| Crystal | Symmetry | System | Method | Remark | Highest-frequency Γ mode without LO–TO splitting [cm-1] |
|---|---|---|---|---|---|
| CsBaF3 | R3c | on the lattice of FrBaF3 | r2SCAN meta-GGA | without LO-TO splitting | 367 |
| CsRbHOCl | P1 | - | DFT (PBEsol) | without LO-TO splitting | 3645 |
| BeCu2SnSeS3 | P1 | at 5 GPa | PET-MAD-S 1.6 (machine-learned potential) | without LO-TO splitting | 562 |
| Pb4C3Ge | I-42m | - | DFT (PBEsol) | without LO-TO splitting | 490 |
| PbGe2 | Imm2 | - | MACE-MPA-0 (machine-learned potential) | without LO-TO splitting | 211 |
| CaBiS2Br | C2/m | +1% biaxial strain in the (010) plane | r2SCAN meta-GGA | without LO-TO splitting | 300 |
| TiZn2Si | P4/mmm | -2% biaxial strain in the (001) plane | r2SCAN meta-GGA | without LO-TO splitting | 370 |
| ordered Ta4Al0.5Ga0.5Ge | P422 | -2.4% biaxial strain in the (001) plane | PET-OMAD-S (machine-learned potential) | without LO-TO splitting | 411 |
| Cs2SrZnI2Br4 | I4/mmm | - | r2SCAN meta-GGA | without LO-TO splitting | 164 |
| ScHfSnN | P-3m1 | - | PET-OMAD-S (machine-learned potential) | without LO-TO splitting | 508 |
| K2SnMg2Te4 | C2/m | - | PET-OMat-S (machine-learned potential) | without LO-TO splitting | 286 |
| Ba2AuN | R3m | - | DFT (PBEsol) | without LO-TO splitting | 339 |